Simulation summary

1. amorphous In-Ga-Zn oxide (In:Ga:Zn = 1:1:2), O atom (bonded to 2 In and 2 Zn; 3.17 Å from the defect) at an O vacancy (charge 0; the missing O was bonded to 2 In and 2 Zn; nearest metals Zn at 1.7 Å, In at 1.8 Å, In at 2.5 Å, Zn at 2.6 Å and Zn at 3.5 Å): r²SCAN (remark: such values missed their lab check; a learned potential made the glass; the sign means little, as η is near 1) ¹⁷O quadrupole coupling C_Q (eQV_zz/h) -0.99 MHz, electric field gradient asymmetry parameter 0.90
2. a-InGaZnO$_{4}$ (cooling rate 3 K/ps), O atom (bonded to 2 In, 1 Ga and 1 Zn at 1.85 to 2.29 Å), pristine, quenched model 2: LAK on r2SCAN geometries (remark: such values missed their lab check; a learned potential made the glass) ¹⁷O quadrupole coupling C_Q (eQV_zz/h) 4.06 MHz
3. a-InGaZnO (In:Ga:Zn = 3:2:1), O atom (bonded to 2 In, 1 Ga and 1 Zn at 1.99 to 2.26 Å), pristine, quenched model 1: LAK on r2SCAN geometries (remark: such values missed their lab check; a learned potential made the glass) ¹⁷O quadrupole coupling C_Q (eQV_zz/h) 2.00 MHz
4. a-InGaZnO (In:Ga:Zn = 1:3:2), O atom (bonded to 1 In, 1 Ga and 2 Zn; 3.53 Å from the defect) at interstitial H (charge +1; as a hydroxyl; nearest metals Ga at 2.4 Å, Zn at 2.5 Å, Zn at 2.8 Å, Zn at 2.9 Å and Zn at 2.9 Å): HSE06 on r2SCAN geometries (remark: such values missed their lab check; a learned potential made the glass) ¹⁷O quadrupole coupling C_Q (eQV_zz/h) 2.20 MHz
5. amorphous In-Ga oxide (In:Ga = 3:1), O atom (bonded to 3 In; 2.79 Å from the defect) at an O vacancy holding two H (charge +2; as one H on metal and a hydroxyl; the missing O was bonded to 2 In and 2 Ga; nearest metals Ga at 2.0 Å, In at 2.2 Å, Ga at 2.2 Å, In at 2.7 Å and Ga at 3.4 Å): HSE06 on r2SCAN geometries (remark: such values missed their lab check; a learned potential made the glass) ¹⁷O quadrupole coupling C_Q (eQV_zz/h) 5.59 MHz
6. amorphous InGaO_x (In/Ga = 1/1), O atom (bonded to 2 In and 1 Ga; 2.85 Å from the defect) at an O vacancy (charge 0; the missing O was bonded to 1 In and 2 Ga; nearest metals Ga at 1.4 Å, Ga at 1.6 Å, In at 2.6 Å, In at 3.8 Å and In at 3.9 Å): r²SCAN (remark: such values missed their lab check; a learned potential made the glass) ¹⁷O quadrupole coupling C_Q (eQV_zz/h) 4.30 MHz, electric field gradient asymmetry parameter 0.46
7. a-InGaZnO (In:Ga:Zn = 4:2:3), O atom (bonded to 2 In, 1 Ga and 1 Zn; 3.75 Å from the defect) at interstitial H (charge +1; as a hydroxyl; nearest metals Zn at 2.3 Å, Zn at 2.4 Å, Zn at 2.4 Å, In at 2.5 Å and Ga at 3.0 Å): r²SCAN (remark: such values missed their lab check; a learned potential made the glass; the sign means little, as η is near 1) ¹⁷O quadrupole coupling C_Q (eQV_zz/h) 2.72 MHz, electric field gradient asymmetry parameter 0.92
8. amorphous InZnO_x (In/Zn = 1/3), O atom (bonded to 1 In and 3 Zn; 3.91 Å from the defect) at interstitial H (charge -1; as H on metal; nearest metals Zn at 1.8 Å, Zn at 1.9 Å, In at 2.1 Å, Zn at 2.9 Å and Zn at 3.0 Å): LAK on r2SCAN geometries (remark: such values missed their lab check; a learned potential made the glass; usually not the lowest form at this charge) ¹⁷O quadrupole coupling C_Q (eQV_zz/h) 3.28 MHz
9. a-InGaZnO (In:Ga:Zn = 5:1:6), O atom (bonded to 2 In and 2 Zn; 3.64 Å from the defect) at interstitial H (charge +1; as a hydroxyl; nearest metals Zn at 2.4 Å, Zn at 2.5 Å, In at 2.5 Å, Zn at 2.5 Å and Ga at 2.6 Å): HSE06 on r2SCAN geometries (remark: such values missed their lab check; a learned potential made the glass) ¹⁷O quadrupole coupling C_Q (eQV_zz/h) 2.87 MHz
10. amorphous In-Ga-Zn oxide (In:Ga:Zn = 2:1:2), O atom (bonded to 2 In and 2 Zn; 3.17 Å from the defect) at an O vacancy (charge 0; the missing O was bonded to 1 In, 1 Ga and 1 Zn; nearest metals Ga at 1.5 Å, Zn at 1.6 Å, In at 2.2 Å, Zn at 3.3 Å and Zn at 3.4 Å): r²SCAN (remark: such values missed their lab check; a learned potential made the glass) ¹⁷O quadrupole coupling C_Q (eQV_zz/h) 1.76 MHz, electric field gradient asymmetry parameter 0.61
11. amorphous In-Ga-Zn oxide (In:Ga:Zn = 3:1:2), O atom (bonded to 2 In and 2 Zn at 1.98 to 2.26 Å), defect-free, quenched sample 6: r²SCAN (remark: such values missed their lab check; a learned potential made the glass) ¹⁷O quadrupole coupling C_Q (eQV_zz/h) -1.79 MHz, electric field gradient asymmetry parameter 0.81
12. amorphous In-Ga-Zn oxide (In:Ga:Zn = 10:1:1), O atom (bonded to 3 In and 1 Zn; 3.64 Å from the defect) at interstitial H (charge +1; as a hydroxyl; nearest metals In at 2.5 Å, In at 2.7 Å, Zn at 2.7 Å, In at 2.9 Å and In at 3.1 Å): LAK on r2SCAN geometries (remark: such values missed their lab check; a learned potential made the glass) ¹⁷O quadrupole coupling C_Q (eQV_zz/h) -3.06 MHz